Simulation summary

CsTlTiF$_6$ (space group #156) by PET-MAD-S 1.6 (machine-learned potential) → formation energy -3.3 eV/atom
Sb$_2$SeTe$_2$ (space group #160), two-dimensional (2D) nanosheet, 2L by r²SCAN+D3(BJ) → mean distance to the nearest neighbour 2.949 Å, height between the outermost atoms 17.33 Å, mean spacing of the layers 10.09 Å